Computed values

transition-state theory on HSE06-D3(BJ)//r²SCAN+rVV10 predicts that the reaction O-SbCl2* + H2O + H2O → O-SbCl(OH)* + HCl + H2O (co-reactant's ligand exchange; following O-H* + SbCl3 → O-SbCl2* + HCl; the grafted Sb is bonded to one O of the surface) on SiO2(101) surface (α-cristobalite) bearing 4.9 OH/nm² as single silanols (1.63 nm² cell) (remark: r2SCAN+rVV10 missed its lab check on barriers; the products lie above the transition state; the saddle may be that of another motion) has a log10 of the rate constant of crossing the barrier in s⁻¹ (from the adsorbed state, 100 °C) of 3.2, a log10 of the rate constant of crossing the barrier in s⁻¹ (from the adsorbed state, 200 °C) of 4.9, a log10 of the rate constant of crossing the barrier in s⁻¹ (from the adsorbed state, 300 °C) of 6.1 and a log10 of the rate constant of crossing the barrier in s⁻¹ (from the adsorbed state, 400 °C) of 6.9.